Computed values

crystal; symmetry; system; theory; remark; κph at T = 200 K [W/mK]; κph at T = 400 K [W/mK]; κph at T = 600 K [W/mK]
diamond (C); -; Ba at a substitutional site (Ba_C), defect charge +2, spin moment 2 μB, concentration 1·10²⁰ cm⁻³, neglecting scattering by free electrons and holes; r2SCAN + T-matrix and Boltzmann transport; "this method missed its lab check on dopants that give free carriers; leaves out scattering by the defect's spin or reorientation"; 476; 373; 344
beta-Ga2O3; -; C interstitial defect (C_i), defects of charge +4 at 1×10²⁰ cm⁻³, no scattering by free electrons or holes, mean over crystal directions; PBEsol (partly with r2SCAN force constants) + T-matrix and Boltzmann transport; "the same calculation in r2SCAN missed its lab check on dopants that give free carriers; the defect's scattering is probably a little low; rough, as a distortion around the defect is nearly unstable"; 11.3; 7.23; 5.45
3C-SiC; F-43m; Mn interstitial defect (Mn_i), charge state +1, free-carrier scattering neglected, defect concentration 1 × 10²⁰ cm⁻³; r2SCAN + T-matrix and Boltzmann transport; "this method missed its lab check on dopants that give free carriers; the defect's scattering is probably a little low; may not be converged in the phonon mesh"; 384; 200; 140
ZnO; -; Mg interstitial defect (Mg_i), defects of charge +2 at 1×10²⁰ cm⁻³, no scattering by free electrons or holes, mean over crystal directions; HSE06 (partly with r2SCAN force constants) + T-matrix and Boltzmann transport; "the same calculation in r2SCAN missed its lab check on dopants that give free carriers; the defect's scattering is probably a little low; rough, as an atom is too loosely held to be harmonic"; 39.9; 23.1; 15.9
alpha-Al2O3; -; Pt substituting for Al (Pt_Al), off-centre Pt configuration, q = -3, n_def = 1 × 10^20 cm^-3, phonon–electron scattering omitted, directional avg.; HSE06 (partly with r2SCAN force constants) + T-matrix and Boltzmann transport; "the same calculation in r2SCAN missed its lab check on dopants that give free carriers; the defect's scattering is probably a little low; may not be converged in the phonon mesh"; 25.9; 15.8; 11.8
β-Si3N4; -; C substituting for N (C_N), C at the 2c N site on the threefold axis, relaxed off-centre, charge +1, free-carrier scattering excluded, defect density 1×10²⁰ cm⁻³, isotropic average; PBEsol (partly with r2SCAN force constants) + T-matrix and Boltzmann transport; "the same calculation in r2SCAN missed its lab check on dopants that give free carriers; the defect's scattering is probably a little low; this method makes the pure crystal's conductivity far too high"; 175; 82.5; 54.2
ZnInGaO4; R3m; Gd substituting for In (Gd_In), 1 × 10²⁰ neutral defects per cm³, ordered configuration, averaged over crystal directions; r2SCAN + T-matrix and Boltzmann transport; "this method missed its lab check; the real, disordered material conducts heat much less well"; 36.3; 15.6; 9.91
GaAs; -; Hf substituting for Ga (Hf_Ga), charge 0, 1 unpaired e⁻, defect conc. 1E20/cm³; HSE06 (partly with r2SCAN force constants) + T-matrix and Boltzmann transport; "the same calculation in r2SCAN missed its lab check; leaves out scattering by the defect's spin or reorientation; from a small supercell, whose images affect the defect strongly; the force constants are rough"; 30.3; 18.0; 12.9
zinc-blende InP; F-43m; C on In's site, charge -1, C relaxed off the site, no free-carrier scattering, 1e20 defects/cm³; PBEsol (partly with r2SCAN force constants) + T-matrix and Boltzmann transport; "the same calculation in r2SCAN missed its lab check on dopants that give free carriers; the defect's scattering is probably a little low; rough, as its electronic state depends on the k-points; the force constants are rough"; 22.1; 12.8; 9.14
cubic In2O3; -; P substituting for O (P_O), defect charge +3, off-center P resembling an interstitial next to a vacancy, scattering by free carriers excluded, 1e20 defects per cm³; HSE06 (partly with r2SCAN force constants) + T-matrix and Boltzmann transport; "the same calculation in r2SCAN missed its lab check on dopants that give free carriers; the defect's scattering is probably a little low"; 10.8; 6.22; 4.68
Ge; -; B interstitial defect (B_i), charge state -1, free-carrier scattering neglected, defect concentration 1 × 10²⁰ cm⁻³; HSE06 (partly with r2SCAN force constants) + T-matrix and Boltzmann transport; "the same calculation in r2SCAN missed its lab check on dopants that give free carriers; rough, as its electronic state depends on the k-points"; 41.9; 25.5; 18.8
tetragonal GeO2; -; W substituting for Ge (W_Ge), charge state +1, 1 unpaired electron, free-carrier scattering neglected, defect concentration 1×10²⁰ cm⁻³, directionally averaged; r2SCAN + T-matrix and Boltzmann transport; "this method missed its lab check on dopants that give free carriers; the defect's scattering is probably a little low; leaves out scattering by the defect's spin or reorientation"; 62.5; 30.0; 19.9